LC-ωPBE-D3(BJ)/SMD//B3LYP-D4 predicts that the aqueous oxidation of the Si-H bond of Si(SiH3)F2-H (a cluster model of silicon) by H2SO5 (3 further explicit waters, etchant at 1 mol/L, its parts already together, multistep oxidation) (remark: this method missed its lab check) has an overall free-energy barrier ΔG‡ (25 °C, largest climb from the reactants or any earlier minimum) of 110.7 kJ mol⁻¹ and a log10 k (Eyring, per bond, k in s⁻¹, 25 °C, 1 M preassociated etchant) of -6.6.
rev-vdW-DF2 predicts that the molecular solid W(C$_{5}$H4C(CH3)3)2H$_{2}$ (molecular crystal, space group P-1, 2 formula units per primitive cell, hypothetical packing copied from the Mo analogue) has a lowest Γ-point optical phonon wavenumber of 27 cm-1.
harmonic transition-state theory on RPBE//rev-vdW-DF2 gives Ta(CH$_{3}$)$_{2}$(NH)Cl* dissociation into Ta(CH$_{3}$)$_{2}$Cl* + NH* on the nitrogen-terminated (10$\bar{1}$1) surface of ε-TaN a log10(k$_{1}$/s⁻¹), forward step, T = 200 °C of 1.8, a log10(k$_{1}$/s⁻¹), forward step, T = 300 °C of 3.7, a log10(k$_{1}$/s⁻¹), forward step, T = 400 °C of 5.0 and a log10 k$_{b}$ (s⁻¹ per site, unit coverages) at 300 °C of 6.6.
rev-vdW-DF2 gives CH$_{3}$CCCCH$_{2}$(ads) → CH$_{3}$CC(ads) + CH$_{2}$C(ads) on RhAl(110) (Al/Rh termination, Al precoverage 15.8 nm⁻²) (1.01 nm² cell) (remark: this method missed its lab check on clean surfaces' barriers; the surface itself rearranges; the clean surface was searched harder than the layer; only an estimate, as no saddle converged) a coverage-induced shift of the transition-state energy from its clean-surface value, both relative to the gas phase of 0.01 eV.
RPBE on r2SCAN geometries gives the recoil ejection of O from the surface of aluminum (111) (clean starting surface, added oxygen coverage 10.9 nm⁻²) (kick along the outward normal to the O atom, which has 3 O-Al bonds to the surface and lies 0.02 Å below the highest atom, 0.83 nm² cell at 0 K) (remark: the same calculation in r2SCAN missed its lab check on differences between elements' cohesive energies) a vertical dissociation energy for removing a neutral oxygen atom at fixed geometry of 7.72 eV.
HSE06 on r2SCAN geometries predicts that an O atom (bonded to 4 In at 2.14 to 2.32 Å) in amorphous In-Ga-Zn oxide (In:Ga:Zn = 10:1:1) (defect-free, quenched sample 6) (remark: such values missed their lab check; a learned potential made the glass) has an electric quadrupole coupling constant C_Q of the O-17 nucleus of -2.92 MHz.
LAK on r2SCAN geometries predicts that an O atom (bonded to 2 In, 1 Ga and 1 Zn; to 1 In, 1 Ga and 1 Zn without the defect; 2.76 Å from the defect) at an O vacancy (charge +2; the missing O was bonded to 3 In and 1 Zn; nearest metals In at 2.3 Å, In at 2.3 Å, In at 2.4 Å, Zn at 2.8 Å and Zn at 3.3 Å) in amorphous In-Ga-Zn oxide (In:Ga:Zn = 2:1:3) (remark: such values missed their lab check; a learned potential made the glass) has an electric quadrupole coupling constant C_Q of the O-17 nucleus of 3.62 MHz.
PBEsol (partly with r2SCAN force constants) + T-matrix and Boltzmann transport gives scandium at the carbon position (Sc$_{\mathrm{C}}$) in 4H-SiC (4H polytype, hexagonal (h) C site, charge +3, 2 unpaired electrons, Sc relaxed off the site, like an interstitial beside a vacancy, no free-carrier scattering, 1e20 defects/cm³, averaged over directions) (remark: the same calculation in r2SCAN missed its lab check on dopants that give free carriers; the defect's scattering is probably a little low; leaves out scattering by the defect's spin or reorientation; from a small supercell, whose images affect the defect strongly) a lattice thermal conductivity at room temperature with defect scattering from force-constant changes only of 140 W/m·K.
DD-PBE0 on HSE06 geometries predicts that chromium at the zirconium position (Cr$_{\mathrm{Zr}}$) in baddeleyite (ZrO$_{2}$) (charge 0, spin 1, about C1 symmetry, nucleus: Zr with 7 O at 2.04 to 2.28 Å, 3.1 Å from the atom with the most spin) (remark: hardly checked against measurements for such a metal; the isotropic part lacks core polarization) has a b(⁹¹Zr) (axial hf coupling, A∥ = a + 2b) of -0.88 MHz.
r2SCAN with half a core hole predicts that an O atom (neighbours Ga at 1.86 Å (which has 4 O), In at 2.06 Å (5 O), In at 2.15 Å (5 O)) in amorphous In-Ga-Zn oxide (In:Ga:Zn = 1:4:1) (defect-free, quenched sample 1, 1 eV broadening, energy scale calibrated to ZnO's measured peak) (remark: not checked against measurements; a learned potential made the glass) has a X-ray absorption cross-section σ at O K-edge peak 1 of 3 of 1.05 Mb, an O K-edge XANES peak height (absolute cross section, 2nd of 3 peaks) of 1.03 Mb and an O K-edge absorption cross section at the 3rd of 3 peaks of 0.54 Mb.
r2SCAN+rVV10 predicts that the band of the rock of NH2 bonded to Al and Hf (one mode per cell) at the reacting site after the step N-H* + HfCl4 → N-HfCl3* + HCl on AlN(10$\bar{1}$0) with 1 ML NH$_{2}$ atop surface Al and 1 ML H atop surface N (one per site) (0.9 nm² cell) (remark: noisy force constants; the product may have lower forms; less sure, as it couples to atoms that were held) has a share of the assigned vibration in the band of 45 %.
r2SCAN-D4//ωB97X-D3(BJ) predicts that the reactant complex for protolysis of Co(acac)2 by HN(CH$_{3}$)$_{2}$ in the gas phase, releasing Hacac and leaving Co(N(CH$_{3}$)$_{2}$)(acac) (quartet; Hacac: acetylacetone (enol), acac: acetylacetonate) (remark: not checked against measurements) has an enthalpy change from the free reactants at 298 K of -52.4 kJ mol⁻¹.
rev-vdW-DF2 gives an ordered monolayer of the phosphonic acid C18H39O3P (R-PO(OH)2 → RPO3H* + ½ H2, R = octadecyl) on bare Ni(111) surface (4.81 molecules per nm², 1 per cell) (remark: this kind of calculation missed its lab check) a monolayer height, measured from the uncoated surface's highest atom to the molecules' highest atom with H omitted of 22.8 angstrom.
HSE06 hybrid DFT gives the hydrogen–arsenic complex (H$_{\mathrm{i}}$–As$_{\mathrm{Ge}}$) in tetragonal GeO$_{2}$ (charge +1, spin 1/2, about C1 symmetry, nucleus: O with 2 Ge at 1.87 to 1.90 Å and 1 As at 1.97 Å, 1.97 Å from the atom with the most spin) (remark: this charge is never the stable one) a p contribution to the site's PAW-sphere spin magnetisation of 0.065 electrons.
LAK on r2SCAN geometries predicts that F-doped InGaZnO$_{4}$ (R3m, 1% of O sites, 4.9×10²⁰ cm⁻³) (crystal with Ga and Zn in separate layers, periodic array of neutral dopants, site beside 1 Ga and 3 Zn, at the undoped r2SCAN lattice, site symmetry 3m, no spin-orbit coupling) (remark: the same calculation in HSE06 missed its lab check; another form is close in energy, and other methods may prefer it) has an optical effective mass along the c axis (undoped host, rigid bands, same electron concentration) of 0.361 m0 and an optical effective mass perpendicular to the c axis (undoped host, rigid bands, same electron concentration) of 0.358 m0.
r2SCAN meta-GGA predicts that diffusion of the interstitial C along the coincidence interface of NiAl(110) with Ta-terminated WC-type TaN(0001) (matched at 13:20 surface cells, rotated by 16.1°, TaN strained by 1.5% and -0.6%) (remark: this method missed its lab check; an idealized interface) has a ΔE$_{m}$ ([001]) of 1.48 eV, a ΔE$_{m}$ ([1$\bar{1}$0]) of 1.48 eV, a lowest-direction migration energy relative to bulk of 1.05 eV and a migration barrier in the easiest direction minus the bulk's, plus the segregation energy of -1.96 eV.
r2SCAN+rVV10 gives the ligand transfer Cl* + H(Me2amd) → Me2amd* + HCl (Me2amd = N,N'-dimethylacetamidinate), which hands Me2amd to the added Co atom (originally bonded to 4 Cl) on CoCl2(10-14) with one added CoCl2 unit (1.49 nm² cell) a r(N-Co) at the TS, bond formed of 2.06 angstrom, a r(H-Cl) at the TS, bond formed of 1.29 angstrom, a H-N separation at the saddle point (bond broken in the reaction) of 2.22 angstrom, a Cl-Co separation at the saddle point (bond broken in the reaction) of 2.76 angstrom and a lower bound on the imaginary frequency of the transition state of 184 cm-1.
r2SCAN meta-GGA predicts that an O atom (bonded to 2 In and 2 Zn; to 2 In and 3 Zn without the defect; 3.76 Å from the defect) at interstitial H (charge -1; as H on metal; nearest metals In at 1.8 Å, In at 2.0 Å, Zn at 2.9 Å, Zn at 3.1 Å and In at 3.4 Å) in amorphous In-Zn-O with In:Zn = 2:1 (remark: not checked against measurements; a learned potential made the glass; usually not the lowest form at this charge; without the cell's charged background, about 0.2 eV higher per unit of positive charge; with the core hole its sign may differ) has an initial-state O 1s core-level binding energy shift relative to the O average in the defect-free film of 0.11 eV and an O 1s binding energy shift in the initial-state approximation, relative to the same atom without the defect of 0.22 eV.
harmonic transition-state theory on RPBE//rev-vdW-DF2 gives the reaction Sc(Me-amd)3* → Sc(Me-amd)2* + Me-amd* on Al/Sc-terminated Al3Sc(111) precovered with 2.5 CH3CH(CH2)CH3 per nm² (2.03 nm² cell, Me-amd: N,N'-dimethylacetamidinate) (remark: may be too fast, as any rise to the separated fragments isn't counted) a log₁₀ of the reaction probability per gas-surface collision at 300 °C, without blocking by the layer of -43.0.
RPBE gives a single Ni adatom on Zn(0001) (remark: the same calculation in r2SCAN+rVV10 missed its lab check on metal adatoms; the adatom is partly embedded, or the surface buckles under it) a ΔE$_{ads}$ from the free atom (negative = exothermic) of -2.541 eV.
LAK on r2SCAN geometries gives an O atom (bonded to 3 Ga; 2.91 Å from the defect) at an O vacancy holding one H (charge -1; as H on metal; the missing O was bonded to 3 Ga; nearest metals Ga at 1.9 Å, Ga at 1.9 Å, Ga at 2.0 Å, Ga at 2.6 Å and Ga at 3.2 Å) in am-Ga$_{2}$O$_{3}$ (remark: such values missed their lab check; a learned potential made the glass; metals trap two of the electrons) an electric quadrupole coupling constant C_Q of the O-17 nucleus of 6.44 MHz.
PBEsol ΔSCF on r2SCAN+rVV10 geometries gives a surface O atom (bonded to H and Ti, and to Hf of the adsorbate; 0.5 Å above the adsorbate-free surface's top heavy atom) beside intact adsorbed HfI4 on hydroxylated anatase TiO2(001), with 4.7 terminal OH per nm² (coverage 0.78 per nm²) (remark: its lab check passed, but had no case like this; the real surface's full reconstruction is left out) an E$_{B}$(O 1s) (adsorbate-free surface E$_{vac}$ = 0, calibrated to one experimental line) of 537.47 eV and an O 1s CLS relative to the substrate component of 1.78 eV.
RPBE gives Cl diffusion along the (11-22)[1-100] symmetric tilt grain boundary in hcp Ru (remark: the same calculation in r2SCAN missed its lab check) an excess energy of Cl on a substitutional site over the most favorable Cl configuration there of 0.00 eV, an energy of substitutional Cl paired with an Ru-site vacancy, relative to the lowest-energy Cl state there of 0.96 eV and an energy penalty for Cl as an interstitial or interstitialcy relative to its most stable state there of 1.54 eV.
r2SCAN meta-GGA predicts that TiSi$_{2}$ in P6$_{2}$22 (C40 structure, in shear on (0001) along [01-10], other stresses relaxed) has a relative volume change at 1.4% shear strain of 0.0 %, a relative volume change at 3.5% shear strain of 0.0 %, a relative volume change at 7% shear strain of 0.0 %, a relative volume change at 10.5% shear strain of 0.0 %, a relative volume change at 14% shear strain of -0.1 % and a relative volume change at 17.5% shear strain of -0.1 %.
optB88-vdW//rev-vdW-DF2 predicts that the reaction TaH3Cp2(g) + 2 SiH4(g) → TaSi2(s) + 2 CpH(g) + 9/2 H2(g) (remark: this method missed its lab check, putting depositions too far uphill) has a ΔE$_{el}$ for the reaction of -0.27 eV, a Gibbs free energy of reaction at 200 °C and 1 bar partial pressure of each gas of -2.40 eV, a Gibbs free energy of reaction at 300 °C and 1 bar partial pressure of each gas of -2.83 eV and a Gibbs free energy of reaction at 400 °C and 1 bar partial pressure of each gas of -3.27 eV.
r2SCAN meta-GGA gives substitutional Mn on Sc sites at the Al$_{3}$Sc(111)/TiN(111) interface (N-terminated TiN) (most stable site, one solute atom per 0.87 nm², matched at 1:4 surface cells, rotated by 0°, TiN strained by -3.4% and -3.4%) (remark: an idealized interface, with no sites tried inside the TiN) a minimum Mn-Al distance from the solute of 2.82 angstrom, a minimum Mn-N distance from the solute of 3.81 angstrom, a Bader charge of solute Mn of -0.16 e, a Hirshfeld magnetic moment on the Mn solute atom of 3.53 Bohr magnetons and a Voronoi volume of the Mn solute of 16.4 Å³.
PBE0-D3(BJ)/SMD//B3LYP-D4 with 12 explicit outer waters predicts that the aqueous equilibrium [WO2(C2HO4)(C2H2O4)(OH)(H2O)] + C2H2O4 ⇌ [WO2(C2HO4)2(C2H2O4)(H2O)] + H2O (ligand, in any protonation state: oxalate) (remark: not checked against measurements, and ωB97M-V/SMD's mean absolute error on binding constants is 2.5 log units; a species may have a lower form) has a log K$_{eq}$ at 25 °C of -1.6.
r2SCAN with half a core hole predicts that an O atom (neighbours Ga at 1.87 Å (which has 5 O), Ga at 2.06 Å (5 O), In at 2.24 Å (5 O), In at 2.51 Å (6 O)) in amorphous In-Ga-O with In:Ga = 1:2 (defect-free, quenched sample 5, 1 eV broadening, energy scale calibrated to ZnO's measured peak) (remark: such values missed their lab check; a learned potential made the glass) has an O K-edge onset energy (σ = 0.25 Mb) of 532.19 eV, a center of gravity of the O K-edge absorption from 528 to 548 eV of 538.62 eV and a position of the only O K-edge absorption peak of 536.1 eV.
HSE06 on r2SCAN geometries predicts that a Ga atom (bonded to 4 O; 3.66 Å from the defect) (the higher in coupling of 2 such) at interstitial H (charge -1; as H on metal; nearest metals Ga at 1.6 Å, Ga at 2.4 Å, Zn at 3.0 Å, Zn at 3.2 Å and Zn at 3.3 Å) in amorphous Ga-Zn-O with Ga:Zn = 1:2 (remark: such values missed their lab check; a learned potential made the glass; usually not the lowest form at this charge; includes a lasting rearrangement of the glass) has a quadrupole interaction constant C_Q of the ⁷¹Ga nucleus of 15.1 MHz.
harmonic transition-state theory on optB88-vdW//rev-vdW-DF2 gives the reaction Rh(cod)(Cp)* → Rh(cyclo[CCH2CH2CHCHCH2CH2CH])(Cp)* + H* on Rh(211) precovered with 7.9 NH per nm² (1.78 nm² cell, cod: 1,5-cyclooctadiene) (remark: the same calculation in rev-vdW-DF2 missed its lab check on clean surfaces' barriers; may be too fast, as any rise to the separated fragments isn't counted) a log10(k$_{1}$/s⁻¹), forward step, T = 200 °C of -1.8, a log10(k$_{1}$/s⁻¹), forward step, T = 300 °C of 0.7, a log10(k$_{1}$/s⁻¹), forward step, T = 400 °C of 2.5 and a log₁₀ of the reaction probability per gas-surface collision at 300 °C, without blocking by the layer of -6.8.
HSE06 hybrid DFT predicts that In on Hf's site next to Ti on Hf's site in monoclinic HfO2 in P21/c (charge 0, spin 1/2, about C1 symmetry, nucleus: Hf with 7 O at 2.04 to 2.21 Å, 2.21 Å from the atom with the most spin) (remark: hardly checked against measurements for such a metal; a lower, rearranged state exists; the isotropic part lacks core polarization) has a ¹⁷⁷Hf A-tensor eigenvalue of smallest magnitude of -14.1 MHz, an intermediate-magnitude principal value of the ¹⁷⁷Hf hyperfine tensor of -14.8 MHz and a principal component of A(¹⁷⁷Hf) with the largest absolute value of -16.5 MHz.
rev-vdW-DF2 gives Al(C$_{2}$H$_{5}$)$_{3}$ on the Al/Ir-terminated (110) surface of IrAl at an initial Cl coverage of 6.8 atoms nm⁻² (1.02 nm² cell) (remark: this method missed its lab check on clean surfaces; an adsorbed state may be short-lived; it may split as it lands) an energy of adsorption (negative = exothermic) of -1.32 eV.